First-principles data

With r2SCAN, we obtain for orthorhombic RhPt$_2$P$_6$ in Pbca, orthorhombic (slab: large) an adsorption energy of S by r2SCAN of -0.54 eV.
Calculations on orthorhombic NiIn$_2$ in Fddd, orthorhombic (slab: large) with r2SCAN (remark: −1.17 eV on another face) yield an adsorption energy of S by r2SCAN of -1.39 eV.
With r2SCAN, we obtain for the tetragonal SrIr$_2$As$_2$(001) surface in I4/mmm, tetragonal an adsorption energy of S by r2SCAN of -1.48 eV.
Calculations on the ε-Cu$_3$Sn(010) surface in Cmcm, orthorhombic with r2SCAN yield an adsorption energy of S by r2SCAN of -1.17 eV.
Calculations on tetragonal Pd$_4$AgHg$_3$ in P4/mmm, tetragonal with r2SCAN (remark: −0.92 eV on another face) yield an adsorption energy of S by r2SCAN of -0.72 eV.